Simulation summary

Calculations on [SbOF4(OH)]²⁻(aq) (octahedral, S = 0) with B3LYP-D4/C-PCM with no outer waters yield a Sb-F distance of 2.002 angstrom, a Sb–oxo bond length of 1.879 angstrom and a Sb–O(hydroxide) bond distance of 2.004 angstrom.